DFT results

[PBEsol+SOC] Na2AuBr in Fm-3m: mean electron effective mass = 0.23 m_e
[PET-OMat-S (machine-learned potential)] RbInAsH in P3m1: elastic constant C44 = 15.99 GPa, Poisson's ratio (Hill average) = 0.234, longitudinal speed of sound in a polycrystal = 3.368 km/s, transverse speed of sound in a polycrystal = 1.984 km/s, elastic Debye temperature = 217.5 K
[LDA (VWN)] MnGaSn in I4mm, +0.5% biaxial strain in the (001) plane: net magnetic moment = 0.00 μB/atom
[PET-OMat-S (machine-learned potential)] Hf3Rh in Fm-3m: longitudinal speed of sound in a polycrystal = 3.372 km/s, transverse speed of sound in a polycrystal = 1.342 km/s, elastic Debye temperature = 168.8 K